Computed values

Crystal	Case	Method	Remark	Local magnetic moment on the Co solute [μ_B]
cobalt-containing Σ = 3 (111)[1-10] symmetrical tilt (coherent twin) boundary in face-centred cubic Cu	substituted for Cu, areal solute concentration 3.01 atoms/nm²	DFT (PBEsol)	the solute's site lies off the boundary plane	1.17
substitutional Co on Al sites at the Σ3 (111)[1-10] STGB in CsCl-structured NiAl	segregant areal density 3.52 nm^-2	DFT (LDA)	-	1.16
Co-decorated Σ9 (114)[1-10] symmetric tilt grain boundary in bcc W	substituted for W, areal solute concentration 1.17 atoms/nm²	DFT (r2SCAN)	the functionals differ on the solute's moment	1.25
Co impurity at the hcp Ru (10-11)[1-210] symmetric tilt GB	substituted for Ru, areal solute concentration 1.52 atoms/nm²	DFT (r2SCAN)	the functionals differ on the solute's moment	1.49